Calculated properties

formula; space group; case; functional; remark; vertical emission energy if radiative (electron capture at charge +1) [eV]
ordered Hf0.5Zr0.5O2; Pc, #7; vacancy–Mg defect pair (Vac(O)–Mg(Hf)), O position, neighbour shell 2 Hf + 1 Zr averaging 2.11 Å, spin moment 1 μB at q = +1, 0 μB at q = 0; HISS; "one charge is never the lowest (negative U); such values missed their lab check"; 3.65